Computed values

compound	case	theory	remark	formation energy from bulk rutile (P42/mnm) and free NH3 molecules at 0 K [meV per cation]
unsupported 4-cation-layer slab model of the rutile (P42/mnm) TiO2 (110) surface	2×1 in-plane cell, uptake of 1 NH3 per face per 38 Å²	HSE06 on r2SCAN+rVV10 geometries	not checked against measurements; these methods wrongly put other TiO2 phases below rutile	30.2